RuOS in Pmn21 by GGA-PBEsol → longest Ru–neighbour distance in the first coordination sphere 2.272 Å
ordered RuCl1.5Br1.5 in Pm, -0.5% biaxial strain parallel to (001) by PBE+D3(BJ) → longest Ru–neighbour distance in the first coordination sphere 2.496 Å, strain perpendicular to the (001) plane 0.323 %
RuVO4 in P2_1/c, +1% biaxial strain parallel to (001) by GGA-PBEsol → longest Ru–neighbour distance in the first coordination sphere 2.006 Å, strain perpendicular to the (001) plane -0.893 %
RuIrO4 in Cmmm, -1.5% biaxial strain parallel to (100) by r²SCAN → longest Ru–neighbour distance in the first coordination sphere 1.959 Å, strain perpendicular to the (100) plane 0.868 %
RuCo3Si8 in C2/m, P = 10 GPa by GGA-PBE → longest Ru–neighbour distance in the first coordination sphere 2.428 Å, ΔV/V -4.922 %
Zr3WRu2Si3 in Amm2, +0.5% biaxial strain parallel to (100) by GGA-PBEsol → longest Ru–neighbour distance in the first coordination sphere 3.030 Å, strain perpendicular to the (100) plane -0.554 %
OsRuB4 in Pmm2, -2% biaxial strain parallel to (001) by GGA-PBEsol → longest Ru–neighbour distance in the first coordination sphere 2.275 Å, strain perpendicular to the (001) plane 0.787 %
RuNbO4 in Cmmm, +1.2% biaxial strain parallel to (001) by GGA-PBE → longest Ru–neighbour distance in the first coordination sphere 2.065 Å, strain perpendicular to the (001) plane -1.046 %